First-principles data

According to r2SCAN+rVV10, the reaction AlCl3(g) + NH2* → NH(AlCl2)* + HCl(g) (exchange with a surface group; the two bonds swap partners) at a surface Ga atom on H/GaN(0001), with the reaction site excluded from the H coverage (H on three top atoms in four, a neighbouring Ga bears H, 1.05 nm² cell) (remark: the surface rearranged as it relaxed) has a length of the newly formed Al-N bond in the product of 1.76 Å.